[r²SCAN] Zn2Al2Se5 (space group P21): volume = 24.0 Å³ per atom
[GGA-PBEsol] LaRhAuSi (space group Cmcm): volume = 19.7 Å³ per atom
[r2SCAN+rVV10] Li₃Ba₃YSc₂O₉ (space group C222₁): volume = 13.4 Å³ per atom
[r²SCAN] Ca₄H₅(NH)(NH₂) (space group Cm): volume = 11.9 Å³ per atom